Simulation summary

SnKCsCl6 [F-43m] by PBE+D3 -> electron effective mass m* 0.51 m₀
Pb3Ba [R-3m], (0001) face, film thickness 14.3 Å by PBEsol -> vacuum work function 3.2 eV